{"compound": "hydroxylated (0001) surface of wurtzite ZnO with 5.6 bridging OH groups per nm²", "system": "reaction O-H* + Ru(EtCp)2 → O-Ru(EtCp)* + EtCpH (Ru(EtCp)2 = bis(ethylcyclopentadienyl)ruthenium), at a gas pressure of 10 Pa, in a 1.08 nm² simulation cell", "method": "transition-state theory on rev-vdW-DF2//r2SCAN+rVV10", "remark": "this method missed its lab check on sticking probabilities; a higher saddle may lie on the way; the polar slab has an unscreened field", "log10 of the net rate per site in s⁻¹, ignoring competing reactions (150 °C)": -12.7, "log10 of the net rate per site in s⁻¹, ignoring competing reactions (250 °C)": -10.4, "log10 of the net rate per site in s⁻¹, ignoring competing reactions (350 °C)": -9.0, "log10 of the net rate per site in s⁻¹, ignoring competing reactions (450 °C)": -7.9}
{"compound": "hexagonal-phase La2O3(0001) hydroxylated to 10.0 OH groups/nm²", "system": "reaction [C6H6N]* + HfCl4 → Cl* + [C6H6N]HfCl3 at a full inhibitor layer of aniline (bound by aniline + OH* → C6H6N* + H2O; 3.3 per nm²), at a gas pressure of 10 Pa, in a 1.20 nm² simulation cell", "method": "transition-state theory on HSE06-D3(BJ)//r2SCAN+rVV10", "remark": "not checked against measurements; from a constrained structure, not a true saddle; in the adsorbed product the ligand only bridges to the surface; other bonds change too; the constraint may raise the top; the products lie above the transition state; the slab has a lower form; the surface has many forms, and lower ones may exist; with estimated vibrations", "log10 of the net rate per site in s⁻¹, ignoring competing reactions (150 °C)": 2.8, "log10 of the net rate per site in s⁻¹, ignoring competing reactions (250 °C)": 2.8, "log10 of the net rate per site in s⁻¹, ignoring competing reactions (350 °C)": 2.2}